SiO2/strained-Si0.75Ge0.25(001) (in-plane lattice constant of Si), Ge atom (bonded to 4 Si at 2.39 to 2.54 Å; 2.3 Å from the defect's centre; 0.5 Å into the Si0.75Ge0.25 from the interface) at a Ge vacancy (charge -1; spin moment 1 μB; 2.1 Å into the Si0.75Ge0.25 from the interface) in a stack by HSE06 ΔSCF (remark: atoms' shifts narrowly missed their lab check; one small model of the interface; the alloy is an ordered stand-in; the mean of any spin-split line) -> Ge 2p binding energy shift referenced to the average in the interior of defect-free Si0.75Ge0.25 -0.47 eV
diamond (carbon), nearest-neighbor Ge_C–N_C pair, charge +1, atom: Ge with 3 C at 1.76 Å and 1 N at 1.79 Å, part of the defect by HSE06 ΔSCF on r2SCAN geometries (remark: such values missed their lab check; one k-point can split like atoms by about 0.3 eV) -> Ge 2p binding energy minus that of germanium substituting for carbon in charge state 0 1.79 eV
HfO2 on Ge(001), Ge atom (bonded to 1 Cl at 2.22 Å and 3 Ge at 2.43 to 2.55 Å; bonded to the added Cl; 0.8 Å into the Ge from the interface) at a Ge dangling bond (backed by three Ge) with added Cl (charge 0; 0.2 Å into the amorphous HfO2 from the interface) in a stack by HSE06 ΔSCF (remark: atoms' shifts narrowly missed their lab check; one small model of the interface; includes a wider rearrangement of the stack) -> binding-energy shift of the Ge 2p photoemission line from its mean position in the defect-free Ge interior 0.59 eV
commensurately grown Si0.5Ge0.5 on the (001) surface of silicon, Ge atom (bonded to 3 Si at 2.41 to 2.43 Å; 2.1 Å from the defect's centre; 1.9 Å into the Si0.5Ge0.5 from the interface) at a Si vacancy (charge -2; 0.7 Å into the Si0.5Ge0.5 from the interface) in a stack by PBEsol ΔSCF on HSE06 geometries (remark: atoms' shifts narrowly missed their lab check; one small model of the interface) -> Ge 2p binding energy shift referenced to the average in the interior of defect-free Si0.5Ge0.5 -1.09 eV, Ge 2p initial-state shift with respect to the average binding energy in the interior of the Si0.5Ge0.5 without the defect -1.06 eV, final-state shift ΔE_fin(Ge 2p) relative to the defect-free Si0.5Ge0.5 interior mean -0.03 eV
GeO2 on (001) germanium, Ge atom (bonded to 3 O at 1.88 to 1.92 Å; 1.6 Å from the defect's centre; 5.1 Å into the amorphous GeO2 from the interface) at an O vacancy (charge 0; 4.9 Å into the amorphous GeO2 from the interface) in a stack by r2SCAN ΔSCF on HSE06 geometries (remark: atoms' shifts narrowly missed their lab check; one small model of the interface; atoms move off their sites; includes this model's interface dipole) -> binding-energy shift of the Ge 2p photoemission line from its mean position in the defect-free Ge interior 0.02 eV